DFT results

* trigonal Ga5InP3As3 in P3m1, no. 156: DFT-r2SCAN (remark: without LO-TO splitting) highest phonon wavenumber at q = 0 (without LO–TO splitting) 373 cm⁻¹
* orthorhombic Ga3PAs2 in Cmc2_1, no. 36: PET-OMat-S (machine-learned potential) ΔHf -0.35 eV/atom
* triclinic InZn3AgS5 in P1, no. 1: DFT-HSE06 theoretical bandgap energy 2.46 eV
* perovskite potassium magnesium trifluoride, +2.25% shear, axes [001] and [110]: DFT-HSE06 theoretical minimum direct band gap 9.719 eV, elastic strain energy 0.991 meV atom⁻¹, shear stress σs 1.105 GPa
* K2InBiI4Br2 in P1: DFT-PBEsol (remark: doubtful) relative permittivity εr (electronic contribution, averaged over directions) 6.276, orientationally averaged refractive index in the long-wavelength limit 2.505
* Fr3CsBr4I4 in Amm2: DFT-r2SCAN ΔHf -1.36 eV/atom
* orthorhombic Pb2TiZr3O4 in Amm2, no. 38: MACE-MPA-0 (machine-learned potential) ΔHf -2.05 eV/atom
* hexagonal Na2Cs4PAs in P-6m2, no. 187: DFT (LDA) direction-averaged hole mass mh (harmonic mean) 2.198 m_e
* triclinic BiLi2RbBrCl5 in P1, no. 1: DD-r2SCANH theoretical bandgap energy 6.28 eV
* tetragonal BiTi2Zr2Sb in I4mm, no. 107: DFT-HSE06 mean atomic volume 20.9 Å3/atom
* hexagonal CeSH in P6_3/mmc, no. 194, using the CeSeH cell parameters: DFT-PBEsol (remark: without LO-TO splitting) highest phonon wavenumber at q = 0 (without LO–TO splitting) 1069 cm⁻¹
* TaBTe in R-3m: SevenNet-0 (machine-learned potential) (remark: doubtful: it includes the strain energy of another functional's geometry) ΔHf -0.57 eV/atom
* tetragonal BiCu4 in I4/m, no. 87: HSE12 density of states N(E) averaged over approximately EF ± 0.2 eV 0.215 states/eV per atom, elastic stiffness constant C11 110.5 GPa, elastic stiffness constant C12 65.94 GPa, elastic stiffness constant C13 83.65 GPa, elastic stiffness constant C33 97.19 GPa, elastic stiffness constant C44 27.51 GPa
* rhombohedral Al7P4Sb3 in R3m, no. 160: DFT (LDA) theoretical minimum direct band gap 0.398 eV
* monoclinic Nb2TiZr3N6 in C2/m, no. 12: SevenNet-0 (machine-learned potential) transverse acoustic velocity vT in polycrystalline form 3.649 km/s, θD from elastic constants 540.7 K
* rhombohedral ordered GaP0.2Sb0.8 in R3m, no. 160: DFT (LDA) density of states N(E) averaged over approximately EF ± 0.2 eV 0.042 states/eV per atom
* monoclinic AlBi2Ca2BO8 in Cm, no. 8: DFT-r2SCAN ΔHf -2.38 eV/atom
* tetragonal Sn8Ru3Co in P422, no. 89: DFT-HSE06 mean atomic volume 18.9 Å3/atom
* monoclinic Mg3SSeTe in Cm, no. 8: DFT-HSE06 mean atomic volume 27.2 Å3/atom
* B19 PtV in Pmma, no. 51: DFT (LDA) (remark: without LO-TO splitting) highest phonon wavenumber at q = 0 (without LO–TO splitting) 275 cm⁻¹
* cubic RuZrLiSb in F-43m, no. 216: DFT-HSE06 theoretical bandgap energy 1.92 eV
* LuAgSe2 in P2/m: DFT-HSE06 theoretical bandgap energy 2.32 eV
* rhombohedral SnRh2Ba in R-3m, no. 166: optB88-vdW density of states N(E) averaged over approximately EF ± 0.2 eV 0.726 states/eV per atom, average Fermi velocity 3.733 10⁵ m/s
* tetragonal Au2TiNb2 in I4/mmm, no. 139: MACE-MPA-0 (machine-learned potential) (remark: without LO-TO splitting) highest phonon wavenumber at q = 0 (without LO–TO splitting) 204 cm⁻¹